{"compound": "calcium vanadium antimonide (CaV3Sb4)", "space_group": "Fmmm, #69", "system": "(111) face, outermost layer Sb, subsurface Ca, Sb and V", "method": "r2SCAN", "work function [eV]": 3.86}
{"compound": "LaZnAsO", "space_group": "R-3m, #166", "system": "(10-11) face, outermost layer Zn, subsurface As and O, from the bulk band edges", "method": "HSE06", "valence band maximum below the vacuum level [eV]": 4.06}
{"compound": "B20 PtAl", "space_group": "P213, #198", "system": "(110) face, outermost layer Pt, subsurface PtAl", "method": "r2SCAN", "vertical relaxation of surface platinum (negative towards the centre of the slab) [angstrom]": -0.24}
{"compound": "InSb2S4Cl", "space_group": "C2/m, #12", "system": "tin on the indium site (Sn_In), in the growth environment that most promotes this defect", "method": "r²SCAN+rVV10 with HSE06 band edges", "defect formation energy at the valence band maximum (q = +1) [eV]": -1.11, "defect formation energy at the valence band maximum (q = -1) [eV]": 1.92}
{"compound": "Sr2PdGa intermetallic", "space_group": "R3m, #160", "method": "r²SCAN+rVV10", "monolayer thickness between outermost atomic centers [angstrom]": 3.87, "layer strain upon isolation from the bulk [%]": 1.5, "bulk layer spacing d [angstrom]": 7.91, "closest interlayer contact distance [angstrom]": 4.59}
{"compound": "Rb3NpO4(OH)2·H2O", "space_group": "P21/c, #14", "system": "(001) face, outermost layer Rb, subsurface O, from the bulk band edges", "method": "r2SCAN", "CBM depth below vacuum [eV]": 3.16}
{"compound": "wurtz-stannite Li2CdSnS4", "system": "tin-on-lithium antisite (Sn_Li)", "method": "r²SCAN with HSE06 band edges", "emission FWHM at room temperature for electron capture in charge state +2 [eV]": 0.46}
{"compound": "barium yttrium copper selenide (BaYCuSe3)", "space_group": "Cmcm, #63", "system": "(130) face, outermost layer Cu, subsurface Ba, from the bulk band edges", "method": "r²SCAN+rVV10", "CBM depth below vacuum [eV]": 2.89}
{"compound": "tetragonal LaOF", "space_group": "P4/nmm, #129", "method": "r2SCAN", "energy above hull (E_hull) [meV atom⁻¹]": 0.0, "cohesive energy [eV/atom]": 6.71, "D_calc [g/cm^3]": 5.97, "measured": "LaOF (CaF2 type, Fm-3m): density 6 g/cm³ (X-ray density from lattice constants, X-ray diffraction)"}
{"compound": "ZrSnSe4", "space_group": "Cmc21", "method": "HSE06", "calculated monolayer band gap [eV]": 1.46}
{"compound": "KRe2O4F7", "space_group": "P2/c, #13", "method": "r²SCAN+rVV10", "distance between the nearest rhenium and oxygen atoms [angstrom]": 1.67, "distance between the nearest rhenium and fluorine atoms [angstrom]": 1.86, "distance between the nearest potassium and fluorine atoms [angstrom]": 2.72}
{"compound": "bismuth fluoride (BiF5)", "space_group": "I4/m, #87", "system": "native fluorine interstitial (F_i)", "method": "r²SCAN+rVV10 with HSE06 band edges", "N_unpaired (q = +1)": 0.00, "N_unpaired (q = 0)": 1, "N_unpaired (q = -1)": 0.00}
{"compound": "SnS1.741Te0.259", "space_group": "P-3m1, #164", "system": "randomly substituted solid solution", "method": "HSE06", "calculated band gap [eV]": 1.49}
{"compound": "Mg3WO6", "space_group": "R-3", "system": "Nb on W's site, site 3a at 0 0 0", "method": "r²SCAN with HSE06 band edges", "acceptor ionization energy (0/−) [eV]": 1.28, "(0/−) thermodynamic transition level below the conduction band edge [eV]": 3.53}
{"compound": "CdGaSbS", "space_group": "R3m, #160", "system": "(01-18) face, outermost layer GaSb, subsurface CdS and, on the other side, outermost layer CdS, subsurface GaSb", "method": "r²SCAN+rVV10", "mean surface energy γ [J/m^2]": 0.60, "average tensile surface stress (τ_11 + τ_22)/2 [N/m]": 0.5}
{"compound": "CsSm(CO3)2", "space_group": "C2/c, #15", "system": "electron trapped by its own lattice distortion", "method": "r2SCAN", "trapping energy E_trap [eV]": 0.79, "energy level below the conduction band minimum [eV]": 3.19, "lattice deformation energy [eV]": 2.40}
{"compound": "barium vanadium oxide (BaV4O9)", "space_group": "P2/c, #13", "method": "r²SCAN+U", "distance between the nearest vanadium and oxygen atoms [angstrom]": 1.62, "distance between the nearest barium and oxygen atoms [angstrom]": 2.74}
{"compound": "ordered Cd0.2Zn0.8Se", "space_group": "I-4m2, #119", "system": "aluminum on the zinc site (Al_Zn), reduced coordinates (0, 0, 0.39), position 4e", "method": "r²SCAN with HSE06 band edges", "(+/0) thermodynamic transition level above the valence band edge [eV]": 2.09, "donor ionization energy (+/0) [eV]": 0.02}
{"compound": "strontium holmium sulfide (SrHo2S4)", "space_group": "Pnma, #62", "system": "(001) face, outermost layer S, subsurface S and Sr, from the bulk band edges", "method": "r2SCAN", "remark": "4f levels left out", "CBM depth below vacuum [eV]": 3.84}
{"compound": "kappa-Zr9Mo4B", "system": "(10-11) face, outermost layer half a plane of Mo, subsurface Zr", "method": "r2SCAN", "work function [eV]": 3.76}
{"compound": "barium vanadium nitride (Ba2VN3)", "space_group": "Cmce, #64", "system": "Ba–V antisite pair, charge: 0", "method": "r2SCAN", "formation energy of a close antisite pair [eV]": 5.99}
{"compound": "CdZnO2", "space_group": "Pna21", "system": "N on O's site, site 4a at 0.1 0.14 0.41, in the growth that favours it most", "method": "r²SCAN with HSE06 band edges", "defect formation energy with E_F halfway between the VBM and CBM [eV]": 3.09}
{"compound": "barium hafnium oxide (Ba4HfO6)", "space_group": "R-3c, #167", "method": "r2SCAN", "distance between the nearest hafnium and oxygen atoms [angstrom]": 2.12, "distance between the nearest barium and oxygen atoms [angstrom]": 2.63}
{"compound": "titanium niobium oxide (TiNb3O6)", "space_group": "R-3, #148", "system": "(21-34) face, outermost layer TiO2 (out of TiNb3O6), subsurface NbO2 (out of TiNb3O6), TiNb2O4 (out of TiNb3O6), Nb3O4 (out of TiNb3O6) and TiNb3O6", "method": "r²SCAN+U", "γ_surf [J/m^2]": 1.27}